Crystal	Space group	Functional	Result	expt.
Cs2PdSi5S12	I4/mcm	r2SCAN meta-GGA	calculated density 2.30 g cm⁻³; formation energy with respect to competing phases 2 meV/atom; cohesive energy 4.14 eV/atom	-
Ca2Pd2Sb	Fdd2	r2SCAN meta-GGA	calculated density 5.97 g cm⁻³; formation energy with respect to competing phases 71 meV/atom; cohesive energy 3.86 eV/atom; DOS at E_F 0.58 per eV per atom	-
cryolite-type Na3CuF6	-	r²SCAN+U	calculated density 3.43 g cm⁻³; formation energy with respect to competing phases -63 meV/atom	-
NaNb24C12O8	P-3m1	r2SCAN meta-GGA	calculated density 6.79 g cm⁻³; formation energy with respect to competing phases 50 meV/atom; cohesive energy 7.18 eV/atom; DOS at E_F 0.27 per eV per atom	-
PbLu15W7TcO48	P1	r²SCANh	calculated density 9.67 g cm⁻³	-
PdPtCdBi	Cmcm	r2SCAN meta-GGA	calculated density 13.32 g cm⁻³; formation energy with respect to competing phases 53 meV/atom; cohesive energy 3.60 eV/atom; DOS at E_F 0.37 per eV per atom	-
MnZnGe	Amm2	r2SCAN meta-GGA	calculated density 6.63 g cm⁻³; formation energy with respect to competing phases 111 meV/atom; cohesive energy 2.86 eV/atom; DOS at E_F 0.27 per eV per atom	-
Ni3Pd	C2/m	r2SCAN meta-GGA	calculated density 9.95 g cm⁻³; formation energy with respect to competing phases 49 meV/atom; cohesive energy 4.45 eV/atom; DOS at E_F 1.03 per eV per atom	-
Sc6Ti3C8	P-31m	r2SCAN meta-GGA	calculated density 3.95 g cm⁻³; formation energy with respect to competing phases 139 meV/atom; cohesive energy 6.44 eV/atom; DOS at E_F 0.50 per eV per atom	-
TlSe2	I-42d	r²SCAN+rVV10	calculated density 6.59 g cm⁻³; cohesive energy 2.79 eV/atom	-
Sr2FeTiO6	P4/mmm	r²SCAN+U	calculated density 5.32 g cm⁻³; formation energy with respect to competing phases 5 meV/atom; DOS at E_F 0.05 per eV per atom	-
TlErZnS3	Cmcm	r2SCAN meta-GGA	calculated density 6.06 g cm⁻³; formation energy with respect to competing phases 44 meV/atom	-
LiBiW2O8	P2/c	r2SCAN meta-GGA	calculated density 7.74 g cm⁻³; formation energy with respect to competing phases 0 meV/atom; cohesive energy 5.72 eV/atom	-
RhPt5Ge2	Cm	r2SCAN meta-GGA	calculated density 16.84 g cm⁻³; formation energy with respect to competing phases 25 meV/atom; DOS at E_F 0.69 per eV per atom	-
NaZr8TaC8Bi2	P3m1	r2SCAN meta-GGA	calculated density 7.87 g cm⁻³; formation energy with respect to competing phases 38 meV/atom; cohesive energy 6.86 eV/atom; DOS at E_F 0.34 per eV per atom	-
Sr2Hf7C7O2	I4/mmm	r2SCAN meta-GGA	calculated density 10.55 g cm⁻³; formation energy with respect to competing phases 123 meV/atom; cohesive energy 7.33 eV/atom; DOS at E_F 0.09 per eV per atom	-
NbPtAl	F-43m	r2SCAN meta-GGA	calculated density 9.48 g cm⁻³; formation energy with respect to competing phases 21 meV/atom; cohesive energy 6.02 eV/atom	-
Zr4GaPbC2	P-6m2	r2SCAN meta-GGA	calculated density 7.76 g cm⁻³; formation energy with respect to competing phases 35 meV/atom; cohesive energy 6.27 eV/atom; DOS at E_F 0.26 per eV per atom	-
LaWN3	C2/c	DFT-LDA	calculated density 7.69 g cm⁻³; formation energy with respect to competing phases 136 meV/atom	-
ZrGaAlGe	I-4m2	r2SCAN meta-GGA	calculated density 6.31 g cm⁻³; formation energy with respect to competing phases 129 meV/atom; cohesive energy 4.40 eV/atom; DOS at E_F 0.19 per eV per atom	-
KHf10O2N9	P-3m1	r2SCAN meta-GGA	calculated density 12.47 g cm⁻³; formation energy with respect to competing phases 48 meV/atom; cohesive energy 7.24 eV/atom; DOS at E_F 0.18 per eV per atom	-
La3OsIr2In3	P-62m	r2SCAN meta-GGA	calculated density 10.59 g cm⁻³; formation energy with respect to competing phases 96 meV/atom; cohesive energy 5.17 eV/atom; DOS at E_F 0.82 per eV per atom	-
Ni2GaAl	Fm-3m	r2SCAN meta-GGA	calculated density 7.53 g cm⁻³; formation energy with respect to competing phases 18 meV/atom; cohesive energy 4.46 eV/atom; DOS at E_F 0.41 per eV per atom	-
ZnInSbTe	Pmn21	r²SCAN+rVV10	calculated density 5.67 g cm⁻³; formation energy with respect to competing phases 41 meV/atom; cohesive energy 2.73 eV/atom	-
ScHf2Ti6N9	P-31m	r2SCAN meta-GGA	calculated density 7.40 g cm⁻³; formation energy with respect to competing phases 26 meV/atom; cohesive energy 6.84 eV/atom; DOS at E_F 0.37 per eV per atom	-
V7S8	P3121	r2SCAN meta-GGA	calculated density 4.19 g cm⁻³; formation energy with respect to competing phases 9 meV/atom; cohesive energy 5.06 eV/atom	density 4.545 g/cm³ (eliopoulosite, single crystal, natural, about 6% Ni, Fe, Co, Mo for V, X-ray density)
KBaNb5O9	P4mm	r2SCAN meta-GGA	calculated density 6.19 g cm⁻³; formation energy with respect to competing phases -2 meV/atom; cohesive energy 6.49 eV/atom; DOS at E_F 0.19 per eV per atom	-
Zr2Nb2C3As	P63/mmc	r2SCAN meta-GGA	calculated density 7.28 g cm⁻³; formation energy with respect to competing phases 49 meV/atom; cohesive energy 7.11 eV/atom; DOS at E_F 0.53 per eV per atom	-
Sb2O3	Pccn	r²SCAN+rVV10	calculated density 5.92 g cm⁻³; formation energy with respect to competing phases -39 meV/atom; cohesive energy 4.24 eV/atom	density 5.829 g/cm³ (valentinite, 298 K, X-ray cell volume); Sb2O3 (phase not stated): cohesive energy 4.0547 eV per atom (0 K)
Ag24BiO4(PO4)7	I23	r²SCANh	calculated density 6.61 g cm⁻³; formation energy with respect to competing phases 26 meV/atom	-
GaSnF7	P21	r²SCAN+rVV10	calculated density 4.99 g cm⁻³; formation energy with respect to competing phases 24 meV/atom; cohesive energy 4.18 eV/atom	-
Al2Si2O7	P-1	r2SCAN meta-GGA	calculated density 4.08 g cm⁻³; formation energy with respect to competing phases 125 meV/atom; cohesive energy 6.34 eV/atom	Al2Si2O7 (metakaolinite): density 2.6 g/cm³ (298 K)